Computed values

GeNb3C3Sn (No. 6) / DFT (PBEsol) / N(E) within ~0.2 eV of EF 0.383 states/eV per atom
TiSi5C6 (P3m1) / PET-OMAD-S (machine-learned potential) / average volume per atom 11 Å^3/atom